First-principles data

| compound | space group | functional | distance to the next valence band [eV] |
|---|---|---|---|
| Bi2Pt4Hf3Sb2 | I-42m | r2SCAN | 0.29 |